compound  functional  interfacial energy σ [J/m2]
ScSn2/Ga2AsSb(110) metal-semiconductor junction  DFT-r2SCAN  0.20
Au/AlP(001) metal-semiconductor junction  DFT-r2SCAN  0.51